{"formula": "In2B2AsP3", "sg": "P3m1", "xc": "HSE06", "calculated bandgap energy [eV]": 0.00}
{"formula": "SiS2", "sg": "P42/nmc", "xc": "HSE06+D3(BJ)", "calculated bandgap energy [eV]": 2.61}
{"formula": "NbSe4", "sg": "P4/mcc", "xc": "HSE06", "calculated bandgap energy [eV]": 0.00}
{"formula": "LiAg4Cl5", "sg": "I4/m", "xc": "HSE06", "calculated bandgap energy [eV]": 2.69}
{"formula": "Ga2AlAs3", "sg": "Cmc21", "xc": "HSE06", "calculated bandgap energy [eV]": 1.79}
{"formula": "ZnTe", "sg": "P42/mnm", "xc": "SOGGA11", "calculated bandgap energy [eV]": 1.90, "measured": "ZnTe (zincblende, F-43m): band gap = 2.3 eV"}
{"formula": "SbBiTeSe2", "sg": "Cm", "xc": "LDA", "calculated bandgap energy [eV]": 0.27, "measured": "SbBiTeSe2 (phase not stated): band gap = 0.3 eV (single crystal, approximate, bulk gap of topological insulator)"}
{"formula": "MgZn2S2Te", "sg": "P3m1", "xc": "GW (G₀W₀@HSE06)", "calculated bandgap energy [eV]": 2.01}
{"formula": "Ag2BiSbSe4", "sg": "P2/m", "xc": "SCAN0", "calculated bandgap energy [eV]": 1.02}
{"formula": "CdZn4Se4Te", "sg": "R3m", "case": "1 GPa", "xc": "r²SCANh+SOC", "calculated bandgap energy [eV]": 0.50}
{"formula": "SrSi2-type BaSi2", "xc": "HISS", "calculated bandgap energy [eV]": 0.50, "measured": "BaSi2 (phase not stated): band gap = 1.3 eV (indirect, approximate)"}
{"formula": "B3P2Sb", "sg": "P-4m2", "xc": "HSE06", "calculated bandgap energy [eV]": 0.80}
{"formula": "GaAl2BAs4", "sg": "P3m1", "xc": "r²SCAN-L", "calculated bandgap energy [eV]": 0.23}
{"formula": "PbSc2RuO6", "sg": "R3", "case": "-1% biaxial strain parallel to (0001)", "xc": "PBEsol+DMFT", "calculated bandgap energy [eV]": 0.44}
{"formula": "CrTiAs2", "sg": "P-3m1", "xc": "r2SCAN", "calculated bandgap energy [eV]": 0.00}
{"formula": "TiCo4Au", "sg": "F-43m", "xc": "r2SCAN", "remark": "doubtful", "calculated bandgap energy [eV]": 0.00}
{"formula": "Sn2SiN4", "sg": "P21/m", "xc": "GLLB-SC", "calculated bandgap energy [eV]": 2.56}
{"formula": "CsRbAuF6", "sg": "Cm", "case": "+1% biaxial strain parallel to (010)", "xc": "PBEsol", "calculated bandgap energy [eV]": 0.00}
{"formula": "BeZn5SSe5", "sg": "Pm", "case": "1 GPa", "xc": "HSE06", "calculated bandgap energy [eV]": 2.82}
{"formula": "double perovskite Ba2CdWO6", "xc": "r²SCANh", "calculated bandgap energy [eV]": 4.33}
{"formula": "WC-type ZrTe", "case": "-0.75% axial strain in the [11-20] direction", "xc": "WC", "calculated bandgap energy [eV]": 0.00}
{"formula": "AgAlSe2O8", "sg": "C2/m", "xc": "HSE06", "calculated bandgap energy [eV]": 3.76}
{"formula": "SnCl4", "sg": "P-43m", "xc": "HSE06+D3", "calculated bandgap energy [eV]": 4.81}
{"formula": "CsRbLi4Bi2", "sg": "Pmm2", "xc": "PBEsol", "calculated bandgap energy [eV]": 0.30}